Calculated properties

When gaseous BF3(SMe2)⁻ (doublet, in loosely held pieces, anion of: (dimethyl sulfide)trifluoroboron) is calculated with ωB97X-D3(BJ), the Hirshfeld charge on B is 0.15 e, the least positive Hirshfeld charge at a single F center is -0.27 e, the highest Hirshfeld charge on any F atom is -0.25 e, the Hirshfeld atomic spin population of boron is 0.00 and the Hirshfeld spin density on each fluorine atom is 0.00.
When gaseous BMe(NEtMe)⁻ (singlet, anion of: (ethylmethylamido)(methyl)boron) is calculated with ωB97X-D3(BJ) (remark: more diffuse functions might bind the anion more; the ion is at best metastable), the Hirshfeld charge on B is -0.39 e, the Hirshfeld (stockholder) charge of the coordinated methyl group is -0.28 e and the q_Hirshfeld(NEtMe) is -0.32 e.
When gaseous B(GeH3)Cl2⁺ (doublet, cation of: dichloro(germyl)borane) is calculated with ωB97X-D3(BJ), the Hirshfeld charge on B is 0.20 e, the Hirshfeld charge on the germyl ligand is 0.48 e, the Hirshfeld charge on each Cl atom is 0.16 e, the Hirshfeld atomic spin population of boron is 0.28, the Hirshfeld spin population on the germyl ligand is 0.41 and the Hirshfeld spin density on each chlorine atom is 0.15.
We ran ωB97X-D3(BJ) on gaseous B(OiPr)2⁺ (singlet, cation of: diisopropoxoboron) and found that its Hirshfeld charge on B is 0.51 e and its Hirshfeld charge on each isopropoxo ligand is 0.24 e.
When gaseous BH(NH2) (name: amidohydridoboron) is calculated with ωB97X-D3(BJ), the Hirshfeld charge on B is 0.05 e, the Hirshfeld charge of the lone H atom attached to the central B atom is -0.06 e, the Hirshfeld group charge q(NH2) of the amido ligand is 0.01 e, the Hirshfeld atomic spin population of boron is 0.82, the Hirshfeld spin population of the monatomic H ligand on the central B is 0.07 and the Hirshfeld spin population on the NH2 ligand is 0.11.
When gaseous BHI⁺ (singlet, cation of: hydridoiodoboron) is calculated with ωB97X-D3(BJ), the Hirshfeld charge on B is 0.42 e, the Hirshfeld charge on H is 0.07 e and the Hirshfeld charge on I is 0.51 e.
When gaseous B(SiCl3)Cl2⁻ (doublet, anion of: dichloro(trichlorosilyl)borane) is calculated with ωB97X-D3(BJ), the Hirshfeld charge on B is -0.16 e, the Hirshfeld charge on the trichlorosilyl ligand is -0.42 e, the q_Hirshfeld of each terminal Cl on the central B is -0.21 e, the Hirshfeld atomic spin population of boron is 0.48, the Hirshfeld spin population on the trichlorosilyl ligand is 0.30 and the spin population (Hirshfeld) of each terminal chlorine attached to the central boron is 0.11.
When gaseous B(OEt)2⁺ (singlet, cation of: diethoxoboron) is calculated with ωB97X-D3(BJ), the Hirshfeld charge on B is 0.53 e and the Hirshfeld charge on each ethoxo ligand is 0.23 e.